Calculated properties

In2Ga3AlSb6 (P3m1), Ge substituting for In (site 2 of 2), 1 in 6 / DFT-r2SCAN / lattice constant a: 4.428 Å / lattice constant c: 21.85 Å / mean distance from the doped site to its 4 nearest neighbours: 2.693 Å / change in volume per atom: -0.336 %
LaSi2NbO8 (I-4m2, tetragonal), (100) surface plane, 3.5 Å thick film / WC (remark: doubtful: it includes the strain energy of another functional's geometry) / surface energy: 0.9 J/m2